Within RS-DDH, PbZnSSe in P6₃mc (at a pressure of 1 GPa) is found to have a calculated minimum direct band gap of 2.101 eV.